Computed values

Calculations on orthorhombic WHfO4 (Pmn21, no. 31) with DFT (PBE) yield a ρ of 9.675 g/cm^3, a mean nearest-neighbour distance of 2.020 Å, a unit-cell parameter a of 3.032 Å, a b lattice parameter of 9.820 Å, a c lattice constant of 4.915 Å and a mean W-site bond distance (CN = 6) of 2.055 Å. Calculations on monoclinic SbBN2 (C2/m, no. 12) with rVV10 yield a ρ of 4.736 g/cm^3, a mean nearest-neighbour distance of 1.627 Å, a unit-cell parameter a of 16.00 Å, a b lattice parameter of 2.857 Å, a c lattice constant of 5.000 Å and a β (conventional cell) of 99.80 deg.